Simulation summary

Calculations on a defect pair of Mg substituting for Al and O substituting for N (Mg_Al–O_N) in AlN (aluminum nitride) (q = +1, S = 1/2, approximate Cs symmetry) with HSE06 yield an integrated spin density summed over all Al sites of -0.01 electrons, an integrated spin density summed over all Mg sites of 0.03 electrons, an integrated spin density summed over all N sites of 0.98 electrons and an integrated spin density summed over all O sites of 0.00 electrons. Calculations on Zn on Al's site next to a vacancy of Al in alpha-Al2O3 (space group R-3c) (charge -1, spin 3/2, about C1 symmetry) with r2SCAN on HSE06 geometries (remark: the ground state is unsure) yield an integrated spin density summed over all Al sites of -0.04 electrons, an integrated spin density summed over all O sites of 2.98 electrons and an integrated spin density summed over all Zn sites of 0.06 electrons.